Crystal & Symmetry & System & Theory & Long-lived local magnetic moment (DMFT) [μ_B] & Highest DMFT-calculated instantaneous local moment along the quantization axis [μ_B] \\
\hline
Ca$_3$Cu$_2$O$_4$Cl$_2$ & I4/mmm & double counting: following, kelvin: 600 & PBEsol+DMFT at 600 K, paramagnetic & 0.8 & 0.91 \\
Ca$_3$Cu$_2$O$_4$I$_2$ & I4/mmm & double counting: following, kelvin: 600 & PBEsol+DMFT at 600 K, paramagnetic & 0.8 & 0.91 \\
Y$_2$CuO$_4$ & Cmce & kelvin: 600 & PBEsol+DMFT at 600 K, paramagnetic & 0.8 & 0.92 \\